[rev-vdW-DF2] hydroxylated (001) face of monoclinic-phase HfO2 with bridge-bonded OH at an areal density of 7.6 nm⁻², band of the Mo-O stretch of O bonded to Mo (one mode per cell) at the reacting site before the step O-H* + O-MoO2Cl* → (O)2MoO2* + HCl (earlier: MoO2Cl2 binds at O-H and loses Cl as HCl), cell area 1.1 nm² (remark: such values missed their lab check in r2SCAN+rVV10): harmonic frequency = 961 cm⁻¹
[optB88-vdW//rev-vdW-DF2] reaction Rh(EtCp)(chd)* → Rh(EtCp)* + chd* on Rh(111) precovered with 10.2 H per nm², 1.57 nm² cell, chd: 1,3-cyclohexadiene (remark: the same calculation in rev-vdW-DF2 missed its lab check on clean surfaces' barriers; DFT didn't follow the whole path; it binds differently on the clean surface): ΔE_a,app (covered − clean), with gas-phase reference states = 0.42 eV
[HSE06 on r2SCAN geometries] a-InGaO (In:Ga = 3:1), In atom (with a share of the trapped electrons; neighbours O at 2.12, 2.18, 2.18, 2.30 and 2.45 Å; nearest metal Ga at 3.12 Å; 2.07 Å from the defect) at an O vacancy (charge 0; the missing O was bonded to 2 In and 1 Ga; nearest metals In at 1.9 Å, In at 2.1 Å, Ga at 2.1 Å, In at 3.4 Å and In at 3.5 Å) (remark: such values missed their lab check, which had only other elements; a learned potential made the glass; it may ionize in a larger cell): ¹¹⁵In C_Q = -202 MHz, quadrupole asymmetry parameter η = 0.48
[r2SCAN+rVV10] amorphous SiO2 surface model (OH coverage = 4.1 nm⁻²), band of the Si-O stretch of OH bonded to Si (mixed with the symmetric Si-O stretch of OH bonded to Si; motion of the slab's own bonds; the 3rd highest in wavenumber of 3 such; one mode per cell) at the reacting site after the step O-H* + SiMe3Cl → O-SiMe3* + HCl, cell area 1.5 nm² (remark: not checked against measurements; one small patch, and a learned potential made the glass; the product may have lower forms): IR band intensity per simulation cell (electric field along the surface normal) = 23 km/mol